First-principles data

At the DD-r2SCAN level, a Cd-on-Mg substitution (CdMg) in magnesium monoxide (MgO) (space group #225) (in its lowest form at each charge) (remark: not checked against measurements) shows a relaxation volume (charge +1, Fermi level at the valence band top) of 8.1 Å³ and a relaxation volume (charge +1, Fermi level at the conduction band bottom) of 18.5 Å³.

According to DFT-HSE06, an interstitial N atom (Nᵢ) in anatase (titanium(IV) oxide) (in the lowest form on its migration path) (remark: not checked against measurements) has a relaxation volume (charge +3, Fermi level at the valence band top) of 14.1 Å³ and a relaxation volume (charge +3, Fermi level at the conduction band bottom) of 13.4 Å³.

At the DFT-HSE06 level, the Cu-Zn pair (Cuᵢ–Zn_Si) in diamond cubic elemental silicon (space group #227) (in its lowest form at each charge) (remark: the spin is unsure) shows a relaxation volume (charge +1, Fermi level at the valence band top) of 9.3 Å³, a relaxation volume (charge +1, Fermi level at the conduction band bottom) of 6.4 Å³, a slope of the formation energy with tensile biaxial strain in the (001) plane (charge +1, Fermi level at the valence band top) of -71 meV/%, a slope of the formation energy with tensile strain under uniaxial stress along [110] (charge +1, Fermi level at the valence band top, minimum over orientations) of -68 meV/% and a slope of the formation energy with tensile strain under uniaxial stress along [110] (charge +1, Fermi level at the valence band top, maximum over orientations) of 2 meV/%.

At the DFT-r2SCAN level, the F-N pair (Fᵢ–N_C) in 4H-carborundum (in its lowest form at each charge) (remark: not checked against measurements) shows a relaxation volume (charge 0) of 6.1 Å³, a slope of the formation energy with tensile biaxial strain in the (001) plane (charge 0) of -163 meV/%, a slope of the formation energy with tensile strain under uniaxial stress along [100] (charge 0, minimum over orientations) of -70 meV/% and a slope of the formation energy with tensile strain under uniaxial stress along [100] (charge 0, maximum over orientations) of -63 meV/%.

At the DFT-HSE06 level, an Al-on-Y substitution (AlY) in cubic yttrium sesquioxide (in its lowest form at each charge) (remark: not checked against measurements) shows a relaxation volume (charge -1, Fermi level at the valence band top) of -9.6 Å³ and a relaxation volume (charge -1, Fermi level at the conduction band bottom) of -14.2 Å³.

According to DFT-r2SCAN, a Mn-vacancy complex (VAu–MnAu) in fcc gold (in the lowest form on its migration path) (remark: a rival form or path lies close; the same calculation in PBEsol missed its lab check) has a relaxation volume of -9.5 Å³.

According to DFT-HSE06, interstitial Na in zinc-blende InP (space group F-43m) (in the lowest form on its migration path) (remark: the same calculation in r2SCAN missed its lab check) has a relaxation volume (charge +1, Fermi level at the valence band top) of 16.6 Å³ and a relaxation volume (charge +1, Fermi level at the conduction band bottom) of 30.7 Å³.

According to DFT-r2SCAN, the bound N–vacancy pair, with the vacancy on the Ti site, in titanium disilicide (TiSi₂) (space group #70) (N next to 2 Si) (remark: rough, from a coarse k-mesh) has a relaxation volume of 2.3 Å³.

At the DFT-PBEsol level, an interstitial Mo atom (Moᵢ) in o-hafnium(IV) oxide (space group #29) (in the lowest form on its migration path) (remark: a rival form or path lies close; not checked against measurements) shows a relaxation volume (charge +2, Fermi level at the valence band top) of 14.8 Å³ and a relaxation volume (charge +2, Fermi level at the conduction band bottom) of 18.5 Å³.

According to DFT-r2SCAN, Ta on Al's site in Al (space group Fm-3m) (remark: the same calculation in PBEsol missed its lab check) has a relaxation volume of 1.6 Å³, a slope of the formation energy with tensile biaxial strain in the (111) plane of -11 meV/% and a slope of the formation energy with tensile strain under uniaxial stress along [100] of -3 meV/%.

According to DD-r2SCAN, the H-Al pair (Hᵢ–Al_Si) in beta-trisilicon tetranitride (in its lowest form at each charge) (remark: the pair may not be bound; not checked against measurements) has a relaxation volume (charge -2, Fermi level at the valence band top) of 8.9 Å³, a relaxation volume (charge -2, Fermi level at the conduction band bottom) of 4.4 Å³, a slope of the formation energy with tensile biaxial strain in the (001) plane (charge -2, Fermi level at the valence band top) of -265 meV/%, a slope of the formation energy with tensile strain under uniaxial stress along [100] (charge -2, Fermi level at the valence band top, minimum over orientations) of -133 meV/% and a slope of the formation energy with tensile strain under uniaxial stress along [100] (charge -2, Fermi level at the valence band top, maximum over orientations) of -32 meV/%.

According to DFT-HSE06, an Ag-on-Si substitution (AgSi) in zinc-blende SiGe (space group #216) (an ordered alloy, in its lowest form at each charge) (remark: the spin is unsure; not checked against measurements) has a relaxation volume (charge 0) of 7.7 Å³, a slope of the formation energy with tensile biaxial strain in the (001) plane (charge 0) of -53 meV/% and a slope of the formation energy with tensile strain under uniaxial stress along [110] (charge 0) of -25 meV/%.

According to RPBE, a monovacancy (VCo) in cobalt metal (Co) (space group #225) (in the lowest form on its migration path) (remark: this method missed its lab check) has a relaxation volume of -3.4 Å³.

According to DFT-r2SCAN, Sn on Zr's site in monoclinic ZrO2 (space group P21/c) (in its lowest form at each charge) (remark: not checked against measurements) has a relaxation volume (charge 0) of -0.2 Å³, a slope of the formation energy with tensile biaxial strain in the (001) plane (charge 0) of 37 meV/% and a slope of the formation energy with tensile strain under uniaxial stress along [100] (charge 0) of 2 meV/%.

At the DFT-PBEsol level, Ge on a lattice site (GeRu) in hcp elemental ruthenium (space group #194) (remark: this method missed its lab check) shows a relaxation volume of 0.9 Å³, a slope of the formation energy with tensile biaxial strain in the (001) plane of -1 meV/% and a slope of the formation energy with tensile strain under uniaxial stress along [100] of 0 meV/%.

At the HSEsol level, interstitial F next to interstitial H in bixbyite In2O3 (space group Ia-3) (in its lowest form at each charge) (remark: not checked against measurements) shows a relaxation volume (charge 0) of 9.4 Å³, a slope of the formation energy with tensile biaxial strain in the (001) plane (charge 0, minimum over orientations) of -128 meV/%, a slope of the formation energy with tensile biaxial strain in the (001) plane (charge 0, maximum over orientations) of -91 meV/%, a slope of the formation energy with tensile strain under uniaxial stress along [110] (charge 0, minimum over orientations) of -84 meV/% and a slope of the formation energy with tensile strain under uniaxial stress along [110] (charge 0, maximum over orientations) of 1 meV/%.

At the DFT-r2SCAN level, Ti on C's site in C (space group Fd-3m) (in its lowest form at each charge) shows a relaxation volume (charge -1, Fermi level at the valence band top) of 12.6 Å³, a relaxation volume (charge -1, Fermi level at the conduction band bottom) of 11.8 Å³, a slope of the formation energy with tensile biaxial strain in the (001) plane (charge -1, Fermi level at the valence band top, minimum over orientations) of -667 meV/%, a slope of the formation energy with tensile biaxial strain in the (001) plane (charge -1, Fermi level at the valence band top, maximum over orientations) of -567 meV/%, a slope of the formation energy with tensile strain under uniaxial stress along [110] (charge -1, Fermi level at the valence band top, minimum over orientations) of -329 meV/% and a slope of the formation energy with tensile strain under uniaxial stress along [110] (charge -1, Fermi level at the valence band top, maximum over orientations) of -280 meV/%.

At the DFT-r2SCAN level, an Y-on-Zr substitution (YZr) in zircon (ZrSiO₄) (in its lowest form at each charge) (remark: not checked against measurements) shows a relaxation volume (charge -1, Fermi level at the valence band top) of 8.4 Å³, a relaxation volume (charge -1, Fermi level at the conduction band bottom) of 4.0 Å³, a slope of the formation energy with tensile biaxial strain in the (001) plane (charge -1, Fermi level at the valence band top) of -148 meV/% and a slope of the formation energy with tensile strain under uniaxial stress along [100] (charge -1, Fermi level at the valence band top) of -71 meV/%.

At the DD-r2SCAN level, the H-H pair (Hᵢ–Hᵢ) in theta-aluminum(III) oxide (in its lowest form at each charge) (remark: the pair may not be bound; not checked against measurements) shows a relaxation volume (charge -2, Fermi level at the valence band top) of 10.5 Å³, a relaxation volume (charge -2, Fermi level at the conduction band bottom) of -4.0 Å³, a slope of the formation energy with tensile biaxial strain in the (001) plane (charge -2, Fermi level at the valence band top) of -104 meV/% and a slope of the formation energy with tensile strain under uniaxial stress along [100] (charge -2, Fermi level at the valence band top) of -72 meV/%.

At the DD-r2SCAN level, a Tc-on-Si substitution (TcSi) in alpha-quartz silicon(IV) oxide (space group #154) (in its lowest form at each charge) (remark: not checked against measurements) shows a relaxation volume (charge +1, Fermi level at the valence band top) of 3.3 Å³ and a relaxation volume (charge +1, Fermi level at the conduction band bottom) of 24.0 Å³.

According to DD-r2SCAN, a Pt-on-Ga substitution (PtGa) in monoclinic gallium sesquioxide (in its lowest form at each charge) (remark: not checked against measurements) has a relaxation volume (charge +1, Fermi level at the valence band top) of 2.7 Å³, a relaxation volume (charge +1, Fermi level at the conduction band bottom) of 9.9 Å³, a slope of the formation energy with tensile biaxial strain in the (001) plane (charge +1, Fermi level at the valence band top) of -44 meV/% and a slope of the formation energy with tensile strain under uniaxial stress along [100] (charge +1, Fermi level at the valence band top) of 1 meV/%.

At the DFT-r2SCAN level, C trapped at a vacancy in Mo (space group Im-3m) (C next to 5 Mo) (remark: rough, from a coarse k-mesh) shows a relaxation volume of -2.9 Å³.

According to DFT-r2SCAN, Sc on Co's site in B20 CoSi (space group P213) (remark: not checked against measurements) has a relaxation volume of 13.9 Å³, a slope of the formation energy with tensile biaxial strain in the (001) plane of -263 meV/% and a slope of the formation energy with tensile strain under uniaxial stress along [100] of -95 meV/%.

According to DFT-PBEsol, interstitial F in W (space group Im-3m) (in the lowest form on its migration path) (remark: this method missed its lab check) has a relaxation volume of 10.9 Å³.

At the DD-r2SCAN level, the H-vacancy pair (Hᵢ–V_Ca) in calcium difluoride (CaF₂) (space group #225) (in its lowest form at each charge) (remark: not checked against measurements) shows a relaxation volume (charge -1, Fermi level at the valence band top) of 9.3 Å³, a relaxation volume (charge -1, Fermi level at the conduction band bottom) of -2.0 Å³, a slope of the formation energy with tensile biaxial strain in the (001) plane (charge -1, Fermi level at the valence band top, minimum over orientations) of -110 meV/%, a slope of the formation energy with tensile biaxial strain in the (001) plane (charge -1, Fermi level at the valence band top, maximum over orientations) of -63 meV/%, a slope of the formation energy with tensile strain under uniaxial stress along [110] (charge -1, Fermi level at the valence band top, minimum over orientations) of -33 meV/% and a slope of the formation energy with tensile strain under uniaxial stress along [110] (charge -1, Fermi level at the valence band top, maximum over orientations) of -13 meV/%.

According to DFT-PBEsol, the vacancy-N pair (VAs–NAs) in ZB gallium monoarsenide (in the lowest form on its migration path) (remark: a rival form or path lies close; the same calculation in r2SCAN missed its lab check) has a relaxation volume (charge +1, Fermi level at the valence band top) of -37.4 Å³ and a relaxation volume (charge +1, Fermi level at the conduction band bottom) of -20.2 Å³.

According to DFT-HSE06, an interstitial N atom (Nᵢ) in rhombohedral perovskite lanthanum aluminium oxide (in the lowest form on its migration path) (remark: rough, as the host's stress is far from linear; a rival form or path lies close; not checked against measurements) has a relaxation volume (charge -1, Fermi level at the valence band top) of 15.7 Å³ and a relaxation volume (charge -1, Fermi level at the conduction band bottom) of 17.2 Å³.

According to DFT-HSE06, interstitial Au in diamond-cubic Ge (space group Fd-3m) (in the lowest form on its migration path) (remark: the same calculation in r2SCAN missed its lab check) has a relaxation volume (charge +1, Fermi level at the valence band top) of 23.0 Å³ and a relaxation volume (charge +1, Fermi level at the conduction band bottom) of 31.1 Å³.

According to DFT-HSE06, a Mo-on-Al substitution (MoAl) in 2H-aluminium nitride (in its lowest form at each charge) (remark: not checked against measurements) has a relaxation volume (charge -1, Fermi level at the valence band top) of 9.2 Å³, a relaxation volume (charge -1, Fermi level at the conduction band bottom) of 2.2 Å³, a slope of the formation energy with tensile biaxial strain in the (001) plane (charge -1, Fermi level at the valence band top) of -335 meV/%, a slope of the formation energy with tensile strain under uniaxial stress along [100] (charge -1, Fermi level at the valence band top, minimum over orientations) of -131 meV/% and a slope of the formation energy with tensile strain under uniaxial stress along [100] (charge -1, Fermi level at the valence band top, maximum over orientations) of -113 meV/%.

At the DFT-r2SCAN level, F trapped at a vacancy of N in ZrN (space group Fm-3m) (F next to 6 Zr) (remark: rough, from a coarse k-mesh) shows a relaxation volume of 3.7 Å³.

According to DD-r2SCAN, a Li-on-Be substitution (LiBe) in wurtzite beryllium monoxide (space group #186) (in its lowest form at each charge) (remark: not checked against measurements) has a relaxation volume (charge +1, Fermi level at the valence band top) of 7.1 Å³, a relaxation volume (charge +1, Fermi level at the conduction band bottom) of 15.2 Å³, a slope of the formation energy with tensile biaxial strain in the (001) plane (charge +1, Fermi level at the valence band top) of -153 meV/%, a slope of the formation energy with tensile strain under uniaxial stress along [100] (charge +1, Fermi level at the valence band top, minimum over orientations) of -80 meV/% and a slope of the formation energy with tensile strain under uniaxial stress along [100] (charge +1, Fermi level at the valence band top, maximum over orientations) of -46 meV/%.

At the DFT-PBEsol level, a Ta-vacancy complex (VRh–TaRh) in fcc elemental rhodium (in the lowest form on its migration path) (remark: a rival form or path lies close; this method missed its lab check) shows a relaxation volume of -1.5 Å³.